DFT results

- Pd5Pt5In2 in C2/m: r²SCAN intraband plasma frequency 4.38 eV, rms electron group velocity at E_F 3.62 ×10⁵ m/s, resistivity–mean free path product (ρλ) 10.6 ×10⁻¹⁶ Ω m², lowest plasma frequency ω_p 3.72 eV, Drude plasma energy (maximum over directions) 4.84 eV, ρ × λ (best axis) 8.46 ×10⁻¹⁶ Ω m²
- La2MgMoO6 in P21/c: r²SCAN+U bulk modulus B 155 GPa
- MnRh4Sn2 in R-3m: r²SCAN mean atoms-in-molecules (AIM) basin volume for Mn 10.2 Å^3, mean atoms-in-molecules (AIM) basin volume for Rh 18.7 Å^3, mean atoms-in-molecules (AIM) basin volume for Sn 15.7 Å^3
- WFeAl in I4mm: r²SCAN volume per atom 13.4 Å³/atom